Computed values

At the r²SCAN+rVV10 with HSE06 band edges level, a Ba₄As₂O(001)/GaSb(110) junction shows a valence band offset (film relative to the substrate) of -0.34 eV and a conduction band offset (film relative to the substrate) of 0.18 eV. According to r²SCAN, nitrogen replacing silicon at the interface between NiSi₂(001) and Si(001) (0.84×10¹⁴ atoms/cm²) (remark: another sort of site lies lower; a nearly equal site gives another shift; an idealized interface; this method failed its lab check) has a segregation energy from bulk Si of -0.58 eV, a ΔE_seg (NiSi₂ bulk → interface) of -1.18 eV and a Δφ_Bn, doped minus clean interface of 0.07 eV. At the r²SCAN+rVV10 level, a Ta₄N₅(100)/GaGeTe(0001) stack shows a minimum atom–atom distance between film and substrate of 2.80 Å and an interface dipole Δ of -0.52 eV. At the r²SCAN+rVV10 level, a TaMoN(001)/ScNiSb(100) stack (remark: this method failed a lab check: work of separation) shows a work of separation of 1.78 J/m^2. Experiment gives Pt on HfO2 a Schottky barrier for electrons of 3.3 eV (film, from band gap minus valence band offset, XPS). At the r²SCAN+rVV10 with HSE06 band edges level, a film of Pt(001) on polar orthorhombic hafnia-structured HfO₂(110) shows an electron injection barrier of 3.47 eV. According to r²SCAN+rVV10 with HSE06 band edges, a NaTmS₂(10-14)/Si₃Ge(110) [diamond structure (100)] junction (remark: 4f levels left out) has a valence band offset (film relative to the substrate) of -1.49 eV and a conduction band offset (film relative to the substrate) of 0.86 eV. According to r²SCAN, largely disordered Lu on amorphous HfSiO4 with 7 O/nm² between them (remark: a learned potential made the glass) has a work function of the metal surface exposed by separating the interface of 3.209 eV. According to r²SCAN+rVV10, a Ta₂Se₃(10-1)/Hf₃Ge₂(100) stack has a work of separation of 1.56 J/m^2, a minimum atom–atom distance between film and substrate of 2.57 Å and a contact potential of 1.11 eV. According to r²SCAN+rVV10, a SrMg₂Sb₂(0001)/ilmenite-type CaSnO₃(0001) stack has a work of separation of 1.04 J/m^2, a minimum atom–atom distance between film and substrate of 2.01 Å and an interface dipole Δ of 3.39 eV. According to r²SCAN, a-SiO₂/largely crystalline HfO₂ with a layer of (W,Lu)O_x, W:Lu = 75:25 (remark: a learned potential made the glass) has a V_th shift of -0.038 V, a thickness increase of 3.930 Å and an E_form per cation w.r.t. crystalline oxide of 0.058 eV. At the r²SCAN+rVV10 level, a PtSb(10-11)/Ba₃P₁₄(010) stack shows a minimum atom–atom distance between film and substrate of 2.26 Å and an interface dipole Δ of 0.47 eV. At the r²SCAN+rVV10 level, a film of Mg(0001) on B-terminated TaB₂(0001) shows a work of separation of 2.83 J/m^2, a metal–substrate work of adhesion W_a (not exceeding 2σ_metal) of 1.33 J/m^2, a contact angle (CA) of 0 ° and a film–substrate separation of 1.75 Å.